formula; symmetry; system; functional; remark; result
Zr₂Ta₃C₅; R3̄m; -3.6% (0001) biaxial strain, out-of-plane dimension fixed; PBEsol; -; computed E_gap 0.00 eV
LaGaSe3; Pm-3m; -; PET-OMAD-S (machine-learned potential); without LO-TO splitting; maximum zone-center phonon frequency (no LO-TO splitting) 230 1/cm
Sr2MnGe2O7; P-421m; -; PBE+U; -; total magnetic moment per atom 0.00 μ_B/atom
MgCd₃Zn₃O₇; Cm; uniaxial strain ε = -1.6% along [001]; PBE; -; V/N 14.1 Å^3/atom
cubic barium titanium oxide; -; shear strain of +2.25% between the [001] and [110] directions; vdW-DF-cx; -; direction-averaged hole mass m_h (harmonic mean) 1.116 m0
Co₃Ni₂Si₁₀; C2/m; uniaxial strain ε = +1.5% along [010]; PBE; -; V/N 13.0 Å^3/atom
Mo₄HgPb; C2/m; P = 3 GPa; PBEsol; -; electronic density of states at the Fermi level N(E_F) 0.682 states/eV per atom
KGaGeO₄; P6₃; constrained to the KGaSiO₄ lattice; HSE06@PBE; -; computed E_gap 5.16 eV